DFT results

| Formula | Space group | System | Theory | Remark | net spin within the atom's Voronoi cell [electrons] |
|---|---|---|---|---|---|
| diamond cubic Si | Fd-3m, No. 227 | In(Si)–V(Si) complex, charge -2, spin 1/2, about C2h symmetry, nucleus: Si with 3 Si at 2.34 to 2.38 Å and 1 In at 2.81 Å, 3.76 Å from the atom with the most spin, mean of 2 alike | DD-PBE0 on HSE06 geometries | - | -0.004 |
| 4H-SiC | - | N(C)–P(C) complex, 4H polytype, charge +1, spin 1/2, on the hexagonal site of C and the hexagonal site of C, about C1 symmetry, nucleus: C with 4 Si at 1.87 to 1.89 Å, 3.26 Å from the atom with the most spin | PBEsol on HSE06 geometries | sensitive to the k-mesh | 0.027 |